formula & symmetry & case & theory & result \\
\hline
Au3Sn4 & - & (100) film, about 8 Å thick (on the ordered crystal's own axes) & DFT (PBEsol) & a-axis length 4.529 Å; b 9.654 Å; average nearest-neighbor distance ⟨dNN⟩ 2.758 Å; geometric thickness (center to center of the outermost atoms) 6.703 Å \\
Cu3Pt2 & C2/m, #12 & - & DFT (r2SCAN) & a-axis length 8.271 Å; b 3.785 Å; lattice parameter c 5.866 Å \\
AlIn3P2Sb2 & Amm2, #38 & point defect S(P), with 8.33% sulfur & DFT (r2SCAN) & a-axis length 4.367 Å; b 8.649 Å; lattice parameter c 12.25 Å; ⟨dNN⟩ (dopant site, 4-fold coordination) 2.665 Å; atomic volume change ΔΩ/Ω0 0.663 % \\
AlRuZr4C2 & P-6m2, #187 & point defect Ge(C), 1 in every 8 substituted & DFT (r2SCAN) & a-axis length 3.336 Å; lattice parameter c 14.12 Å; ⟨dNN⟩ (dopant site, 6-fold coordination) 2.512 Å; atomic volume change ΔΩ/Ω0 3.336 % \\
Al2In3As5 & I-4m2, #119 & point defect Ge(In) (site 2 of 2), 1 in every 9 substituted & DFT (r2SCAN) & a-axis length 4.181 Å; lattice parameter c 29.74 Å; ⟨dNN⟩ (dopant site, 4-fold coordination) 2.526 Å; atomic volume change ΔΩ/Ω0 -0.428 % \\
luzonite Cu3AsS4 & - & point defect Hg(Cu) (site 1 of 2), 1 in every 15 substituted & DFT (r2SCAN) & a-axis length 5.326 Å; lattice parameter c 10.51 Å; ⟨dNN⟩ (dopant site, 4-fold coordination) 2.549 Å; atomic volume change ΔΩ/Ω0 2.797 % \\
spinel VMg2O4 & - & point defect Sc(V), 1 in every 4 substituted & DFT (PBEsol) & a-axis length 8.391 Å; ⟨dNN⟩ (dopant site, 4-fold coordination) 1.976 Å; atomic volume change ΔΩ/Ω0 2.311 % \\
Cd5ZnSe6 & P1 & Al substituting for Cd (site 1 of 5), 1 in 10 & DFT (r2SCAN) & a-axis length 4.262 Å; b 7.006 Å; lattice parameter c 11.33 Å; ⟨dNN⟩ (dopant site, 4-fold coordination) 2.450 Å; atomic volume change ΔΩ/Ω0 -0.297 % \\